* HfZrO4 (P-1), interstitial Pd, an ordered alloy: r2SCAN (remark: the spin is unsure; a lower state may be missing) Pd local moment for q = +3 (PAW sphere) 0.53 Bohr magnetons, Pd local moment for q = +1 (PAW sphere) 0.65 Bohr magnetons, Pd local moment for q = -3 (PAW sphere) 0.05 Bohr magnetons